When CdMgSSe (space group P3m1) is calculated with DFT-PBE, the theoretical minimum vertical band gap is 1.349 eV.
When Pd (space group Im-3m) is calculated with SCAN, the near-Fermi-level density of states (DOS, window half-width ≈ 0.2 eV) is 1.206 states/eV per atom, the Fermi velocity averaged over the Fermi surface is 5.059 10⁵ m/s and the structural energy difference ΔE relative to the fcc phase is 42.58 meV/atom.